First-principles data

r²SCAN+rVV10 gives the reaction O-H* + O-Al(OiPr)2* → (O)2Al(OiPr)* + iPrOH (later ligand exchange; following O-H* + Al(OiPr)3 → O-Al(OiPr)2* + iPrOH; the grafted Al is bonded to one O and one OH of the surface) on SiO2 (amorphous, OH coverage 4.1 nm⁻²) (lateral cell size 1.45 nm²) (remark: one patch of a glass that a learned potential made) a vacuum-aligned highest occupied eigenvalue of the slab in the final state without any gas-phase product of -7.07 eV, an E_LUMO − E_vac of the slab after reaction, with any gaseous byproduct removed of -1.79 eV and a μ_after − μ_before for the surface in this step (per cell, outward component, without any gaseous product) of 0.04 e Å.